Simulation summary

K3Ho(PO4)2 (space group P2_1/m) was studied in r2SCAN meta-GGA, where its ρ equals 4.08 g cm⁻³ and its decomposition energy (negative if stable) equals -42 meV/atom.

Within r2SCAN meta-GGA, RbClF4 (space group I4/mcm) is found to have a V/N of 19 Å^3/atom.

Within r2SCAN meta-GGA, the hafnium gallium antimonide Hf2GaSb3 (space group P-4m2) is found to have a V/N of 22 Å^3/atom.

TlLa2Cl7 (space group P1) was studied in HSE06 hybrid DFT, where its theoretical smallest direct gap equals 5.59 eV and its ρ equals 3.49 g cm⁻³.